Simulation summary

- TiO (P-62m, no. 189), Na dopant on a Ti site (Na(Ti)) (6-fold site), on 1 of 18 sublattice sites: SevenNet-l3i5 (machine-learned potential) substitution energy 1.20 eV
- CuMn2V6Ti6 (Fmmm, no. 69): HSE (remark: doubtful: it includes the strain energy of another functional's geometry) formation energy 0.14 eV per atom
- In2Pt4HfSc (P-6m2, no. 187), W dopant on a Hf site (W(Hf)), on 1 of 4 sublattice sites: rev-vdW-DF2 (remark: doubtful: it includes the strain energy of another functional's geometry) substitution energy 3.43 eV
- Y2H2ClI3 (P3m1, no. 156), neutral I antisite on the Cl site (I(Cl)), 32 atoms per supercell, pure elements as reference: DFT-LDA (remark: doubtful: it includes the strain energy of another functional's geometry) formation energy 0.66 eV